Task: estimate the r2SCAN meta-GGA result for La3Nb2N6 (space group I4/mmm).
Answer: relative change in cell parameter a (%) for a relative volume change of 1% 0.30 and percent change in lattice parameter c per 1% change in volume 0.40